Computed values

We ran r2SCAN ΔSCF on an In atom (with a share of the trapped electrons; neighbours O at 2.12, 2.23, 2.25, 2.25 and 2.29 Å; nearest metal Zn at 3.07 Å; 2.61 Å from the defect) at interstitial H (charge -1; as a hydroxyl; nearest metals In at 2.5 Å, In at 2.6 Å, In at 2.6 Å, In at 2.7 Å and Zn at 3.4 Å) in amorphous In-Ga-Zn-O (In:Ga:Zn = 5:1:3) (remark: not checked against measurements; a learned potential made the glass; it may ionize in a larger cell; metals trap two of the electrons, and in HSE06 such forms are almost never as stable as charge +1; includes a lasting rearrangement of the glass; without the cell's charged background, about 0.2 eV higher per unit of positive charge) and found that its ΔBE(In 3d) relative to the In mean in the defect-free film is -0.43 eV.